DFT results

amorphous InGaZnO4 with 6.9 OH per nm², Ta atom (in C8H19N2Ta; bonded to 2 N, and to 3 O of the surface) of the adsorbed product of the step O-H* + O-Ta(NtBu)(NEt2)2* → (O)2Ta(NtBu)(NEt2)* + HNEt2 (earlier: Ta(NtBu)(NEt2)3 binds at O-H and loses NEt2 as HNEt2), coverage 0.86 per nm² by PBEsol ΔSCF on r2SCAN+rVV10 geometries (remark: not checked against measurements; one small patch, and a learned potential made the glass; the surface is metastable, as it has a lower form; the product may have lower forms; less sure for a transition metal in a compound) → core-level Ta 4f7/2 binding-energy shift (relative to Ta bonded to 4 N in gaseous Ta(NtBu)(NEt2)3) -0.09 eV
uncovered, distorted (100) face of TaN in its cubic phase, surface Ta atom (bonded to 5 N, and to Cl of the adsorbate; 0.6 Å below the adsorbate-free surface's top heavy atom; one of 3 alike) beside reacted InCl3 (split into Cl2In (on Ta) and Cl (on Ta)), coverage 0.65 × 10¹⁴ cm⁻² by PBEsol ΔSCF on r2SCAN+rVV10 geometries (remark: its lab check passed, but had no case like this; the thin slab distorts; the surface is metastable, as it has a lower form; the slab is probably too thin, so it may be 0.4 eV off; other products may be lower) → core-level Ta 4f7/2 binding-energy shift (relative to the substrate's own line) 0.00 eV